{"compound": "Be-substituted polar orthorhombic Hf0.5Zr0.5O2 with Be on 3.12% of cation sites and 1.56% of the O sites vacant to compensate it", "system": "stress-free, one quasi-random Zr16Hf15BeO63 cell, uniform polarization reversal with the polar and spacer layers swapping roles", "method": "r2SCAN", "remark": "not checked against measurements; another path to the same state is lower", "switching barrier E_b [meV per formula unit]": 72.1}
{"compound": "Ti2N", "space_group": "P42/mnm", "system": "Ru migration by the vacancy mechanism, on Ti's site, paired with a vacancy of Ti", "method": "r2SCAN", "m_Ru, lowest-energy state [Bohr magnetons]": 0.0, "relaxation volume in the lowest-energy state [Å³]": -5.2, "closest Ru-N contact in the lowest-energy structure [angstrom]": 2.04}
{"compound": "surface reaction SiClF3* → SiClF2* + F* on the Ni-terminated δ-Ni2Si(100) surface (axes b < a < c)", "method": "harmonic transition-state theory on r2SCAN+rVV10//rev-vdW-DF2", "remark": "the same calculation in rev-vdW-DF2 missed its lab check on barriers; DFT didn't follow the whole path", "log10 of the forward rate constant in s⁻¹ at 200 °C": 2.9, "log10 of the forward rate constant in s⁻¹ at 300 °C": 4.5, "log10 of the forward rate constant in s⁻¹ at 400 °C": 5.6, "log10(k_rev/s⁻¹) at 300 °C, per site at unit coverages": 1.6, "reactive sticking coefficient at 300 °C (log10)": -6.1}
{"compound": "superlattice built from repeated rutile TiO2/ZrO2 (100) bilayers", "system": "1 and 1 cation planes in turn, stress-free, space group Cmc21, the ideal rutile cell's axes", "method": "LDA", "remark": "not checked against measurements; undoped rutile TiO2 comes out much too soft", "mean Ti polar displacement ⟨u_a⟩ [angstrom]": 0.000, "average polar displacement of Ti along b [angstrom]": 0.000, "polar displacement parallel to c averaged over titanium sites [angstrom]": 0.212}